[HISS] nitrogen vacancy near the SiO2/GaN(1-100) interface, depth 6.2 Å in GaN from interface 2, 4 Ga nearest neighbours (remark: one site in one model; the same calculation in HSE06 missed its lab check): +3/+1 CTL relative to the GaN VBM = 0.73 eV, +1/0 CTL relative to the GaN VBM = 3.51 eV, 0/-1 CTL relative to the GaN VBM = 3.63 eV
[HSE06 hybrid DFT] interstitial H near the interface of Al2O3 on GaN(0001), 2.0 Å into the amorphous Al2O3 from interface 2, the N face, (000-1), of GaN against Al2O3, bonded to 1 O at charge +1, bonded to 2 Al at charge -1 (remark: one site in one model; its depth differs with its charge; this method missed its lab check): +1/-1 CTL relative to the GaN VBM = 2.60 eV, E_CBM(GaN) − ε(+1/-1) = 0.61 eV, ε(+1/-1) − E_VBM, a-Al2O3 = 3.83 eV, energy from the +1/-1 transition level up to the amorphous Al2O3 CBM = 1.61 eV